Computed values

With r2SCAN meta-GGA, we obtain for the vacancy-Mg pair (VGa–MgGa) in beta-Ga₂O₃ (C2/m) (Ga sites with 4 O ligands, mean bond length 1.84 Å, and 6 O ligands, mean bond length 2.00 Å, net spin moment 2 μB when the charge is -2 and 1 μB when it is -3, metastable geometry at charge -2) (remark: the pair isn't bound at some charges; an unsure charge correction; its two charges lie on unlike sites; this method missed its lab check) a triple acceptor level (2-/3-) above Ev of 1.12 eV and a triple acceptor level (2-/3-) below Ec of 1.90 eV. Calculations on a vacant O site (VO) in ceria (CeO₂) (spin state with total moment 0 μB for defect charge +2 and 1 μB for defect charge +1) with DD-r2SCAN yield a double donor level (2+/+) above Ev of 3.00 eV and a double donor level (2+/+) below Ec of 0.60 eV. With r2SCAN+rVV10 + SOC, we obtain for an intralayer Mo interstitial in free-standing monolayer MoSi₂N₄ (remark: such values missed their lab check) a double donor level (2+/+) above Ev of -0.40 eV, a double donor level (2+/+) below Ec of 2.30 eV and a (+2/+1) charge transition level relative to the vacuum level of -5.88 eV. With G0W0@r2SCAN + r2SCAN+rVV10 relaxation energies, we obtain for substitutional B on the Te site (BTe) in cubic ordered Mg₀.₇₅Cd₀.₂₅Te (P4̄3m) (alloy with an ordered atomic arrangement) (remark: spin-orbit coupling matters here, and is left out; the host's gap may be too narrow; not converged with the cell's size; not checked against measurements) a triple donor level (3+/2+) above Ev of 0.95 eV. Calculations on an Y atom dissolved interstitially in amorphous AlN (cell average, taking the minimum-energy configuration from each cell) with r2SCAN+rVV10 on r2SCAN geometries (remark: not checked against measurements; a learned potential made the glass; a charge between them is left out, as it didn't stay on the guest) yield a transition level (3+/+) above Ev of 1.03 eV. Calculations on a single chlorine atom adsorbed on a suspended GaTe monolayer with rev-vdW-DF2 (remark: such values missed their lab check) yield a donor level (+/0) above Ev of 0.29 eV, a donor ionization energy (+/0) of 1.16 eV, a (+1/0) charge transition level relative to the vacuum level of -5.21 eV, an acceptor ionization energy (0/-) of 0.64 eV, an acceptor level (0/-) below Ec of 0.81 eV and a (0/-1) charge transition level relative to the vacuum level of -4.85 eV. With DD-r2SCAN, we obtain for the Lu-F pair (LuHf–FO) in m-HfO₂ (on O bonded to 3 Hf at 2.08 Å on average, magnetization 1 μB per cell at charge +1 and 0 μB per cell at charge 0) (remark: the host itself traps this carrier about as well) a donor level (+/0) above Ev of 0.71 eV and a donor ionization energy (+/0) of 5.87 eV. Calculations on Os on Sn's site in rutile SnO2 (P42/mnm) (in its lowest form at each charge) with DD-r2SCAN (remark: not checked against measurements) yield a donor level (+/0) above Ev of 2.75 eV, a pressure coefficient of the energy separation from the VBM up to the (+1/0) level of 7 meV/GPa and a pressure coefficient of the (+1/0) transition level relative to the conduction band, as depth below the CBM of 47 meV/GPa. Calculations on Cl on S's site beside Cl on S's site across the layer in free-standing monolayer 2H-WS2 with r2SCAN+rVV10 + SOC (remark: such values missed their lab check) yield an acceptor ionization energy (0/-) of 1.68 eV, an acceptor level (0/-) below Ec of 0.03 eV and a (0/-1) charge transition level relative to the vacuum level of -4.04 eV. Calculations on the N-Mg pair (NO–MgSi) in low quartz (SiO₂) (most stable configuration of each charge state) with r2SCAN meta-GGA (remark: its two charges lie on unlike sites or axes; not checked against measurements) yield a donor level (+/0) above Ev of 1.57 eV. Calculations on a vacant N site (VN) in hexagonal BN (spin state with total moment 0 μB for defect charge +1 and 1 μB for defect charge 0) with HISS (remark: this method missed its lab check) yield a donor level (+/0) above Ev of 3.89 eV and a donor ionization energy (+/0) of 2.37 eV. With HISS, we obtain for substitutional Na on the Ga site (NaGa) in cubic GaAs (spin state with total moment 1 μB for defect charge -1 and 0 μB for defect charge -2) (remark: this method missed its lab check) a double acceptor level (-/2-) above Ev of 0.64 eV and a double acceptor level (-/2-) below Ec of 1.08 eV. Calculations on substitutional Mn on the Al site (MnAl) in cubic ordered Ga₀.₈₇₅Al₀.₁₂₅As (F4̄3m) (alloy with an ordered atomic arrangement) with HSE06 hybrid DFT (remark: spin-orbit coupling matters here, and is left out; may be too deep; less sure for a partly filled d or f shell; this method missed its lab check) yield an acceptor ionization energy (0/-) of 0.27 eV and an acceptor level (0/-) below Ec of 1.22 eV. Calculations on Au on Si's site next to B on Si's site in diamond cubic Si (Fd-3m) (in its lowest form at each charge) with HSE06 hybrid DFT (remark: the spin is unsure) yield a donor level (+/0) above Ev of 0.23 eV, a pressure coefficient of the energy separation from the VBM up to the (+1/0) level of -7 meV/GPa and a pressure coefficient of the (+1/0) transition level relative to the conduction band, as depth below the CBM of -11 meV/GPa. Calculations on substitutional Sr on the Zr site (SrZr) in monoclinic ZrO₂ (P2₁/c) (spin state with total moment 1 μB for defect charge -1 and 0 μB for defect charge -2) with HSE06 hybrid DFT (remark: one charge is never the lowest (negative U)) yield a double acceptor level (-/2-) above Ev of 1.08 eV and a double acceptor level (-/2-) below Ec of 4.21 eV. Calculations on substitutional K on the Ga site (KGa) in cubic GaSb with DD-RSH-CAM (remark: an unsure finite-size correction; spin-orbit coupling matters here, and is left out; not converged with the cell's size) yield a transition level (0/2-) above Ev of 0.37 eV and a transition level (0/2-) below Ec of 0.64 eV. With r2SCAN meta-GGA, we obtain for substitutional Mo on the Al site (MoAl) in wurtzite AlN (P6₃mc) (spin state with total moment 4 μB for defect charge -1 and 5 μB for defect charge -2) (remark: this method missed its lab check) a double acceptor level (-/2-) above Ev of 4.50 eV and a double acceptor level (-/2-) below Ec of 0.40 eV. Calculations on substitutional B on the Te site (BTe) in cubic ZnTe (F4̄3m) with HSE06 hybrid DFT (remark: spin-orbit coupling matters here, and is left out; a charge may not be stable) yield a donor level (+/0) above Ev of 0.02 eV and a donor ionization energy (+/0) of 2.31 eV. With r2SCAN+rVV10 + SOC, we obtain for substitutional defect Si_Sn in an unsupported SnO sheet one monolayer thick (remark: the same atoms are lower as another defect; such values missed their lab check) a donor level (+/0) above Ev of 1.70 eV, a donor ionization energy (+/0) of 1.71 eV, a (+1/0) charge transition level relative to the vacuum level of -4.17 eV, an acceptor ionization energy (0/-) of 2.79 eV, an acceptor level (0/-) below Ec of 0.62 eV and a (0/-1) charge transition level relative to the vacuum level of -3.07 eV. With r2SCAN with HSE06 band edges, we obtain for substitutional Rh on the Zr site (RhZr) in ordered Hf₀.₅Zr₀.₅O₂ (Cmmm) (remark: less sure for a partly filled d or f shell; an unsure finite-size correction; the host's gap may be too narrow) a transition level (3-/5-) above Ev of 4.75 eV and a transition level (3-/5-) below Ec of 0.55 eV. With DD-RSH-CAM, we obtain for an Au interstitial defect (Auᵢ) in wurtzite BeO (P6₃mc) (remark: a lower state may be missing; spin-orbit coupling matters here, and is left out; the carriers may be the host's own; less sure for a partly filled d or f shell; the host's gap may be too wide; this method missed its lab check) a triple donor level (3+/2+) above Ev of 2.18 eV, a triple donor level (3+/2+) below Ec of 9.49 eV, a double donor level (2+/+) above Ev of 2.99 eV and a double donor level (2+/+) below Ec of 8.67 eV. Calculations on substitutional Co on the Al site (CoAl) in tetragonal ordered AlSb₀.₅As₀.₅ (P4̄m2) (alloy with an ordered atomic arrangement) with HSE06 hybrid DFT (remark: spin-orbit coupling matters here, and is left out; less sure for a partly filled d or f shell; this method missed its lab check) yield an acceptor ionization energy (0/-) of 0.32 eV and an acceptor level (0/-) below Ec of 1.02 eV. Calculations on Pd on Y's site in YAl3N4 (Cm) (an ordered alloy) with G0W0@r2SCAN + r2SCAN relaxation energies (remark: less sure for a partly filled d or f shell; the host's gap may be too narrow; not converged with the cell's size; not checked against measurements) yield a double donor level (2+/+) above Ev of 0.54 eV. With r2SCAN with HSE06 band edges, we obtain for interstitial Mn in cubic SrTiO3 (Pm-3m) (remark: not converged with the cell's size; a lower state may be missing; a charge may not be stable; less sure for a partly filled d or f shell; the carriers may be the host's own; the host's gap is unsure) a transition level (5+/4+) above Ev of 0.29 eV and a transition level (5+/4+) below Ec of 3.04 eV.